Calculated properties

strontium nickel zirconium sulfide (Sr2Ni2ZrS5) (C2/m); DFT-r2SCAN; bulk over shear modulus 1.89; longitudinal sound speed 4.87 km/s; transverse sound speed 2.72 km/s; mean sound speed 3.02 km/s; Debye temperature 332 K; minimum lattice thermal conductivity 0.78 W/(m K)
intermetallic CaPd4Al3 (R-3m); DFT-r2SCAN; shear modulus 41.4 GPa; Young's modulus 107 GPa; Poisson ratio 0.29; density 6.72 g/cm³; hydrostatic bulk modulus 73.9 GPa; universal anisotropy index 1.2
Ca2CuAuN (P21/m); DFT-r2SCAN; interband ε2 (3 eV) 8.6; interband ε2 (5 eV) 5.1
intermetallic NiPtAl2 (Fm-3m); DFT-r2SCAN; nearest neighbours (Ni–Al) 2.58 Å; nearest neighbours (Pt–Al) 2.58 Å
CuAg2 (P4/nmm); DFT-r2SCAN; absorption of a small sphere in water (400 to 700 nm) 38 μm²/μm³; absorption of a small sphere in water (700 to 1350 nm) 0.62 μm²/μm³
intermetallic CaGa5 (I4/mmm); DFT-r2SCAN; nearest neighbours (Ga–Ga) 2.45 Å; nearest neighbours (Ca–Ga) 3.26 Å
C10H8Hg2N6S4 (C2/c); r²SCAN+rVV10; calculated least direct gap with spin-orbit coupling 3.04 eV
lanthanum rhodium copper germanide (La2RhCuGe2) (P-6m2); DFT-r2SCAN; mean Bader charge (La) 1.56 e; mean Bader charge (Rh) -1.06 e; mean Bader charge (Cu) -0.45 e; mean Bader charge (Ge) -0.81 e
intermetallic Ca4AgAu5 (P4/mmm); DFT-r2SCAN; reflectance (450 nm) 48 %; reflectance (550 nm) 58 %; reflectance (633 nm) 63 %; reflectance (650 nm) 63 %
strontium gold zinc silicide (Sr2Au4Zn3Si) (P-4m2); DFT-r2SCAN; electrons per atom (filled shells, Au 5d) 9.8; band centre from the Fermi level (filled shells, Au 5d) -5.04 eV; electrons per atom (filled shells, Zn 3d) 10; band centre from the Fermi level (filled shells, Zn 3d) -7.63 eV; electrons per atom (filled shells, Si 3p) 3.5; band centre from the Fermi level (filled shells, Si 3p) -3.16 eV
Heusler LiAg2In; DFT-r2SCAN; nearest neighbours (Ag–In) 2.85 Å; nearest neighbours (Li–Ag) 2.85 Å
VMn2B4 (Immm); DFT-r2SCAN; permittivity at 633 nm (ε1) 2.9; permittivity at 633 nm (ε2) 23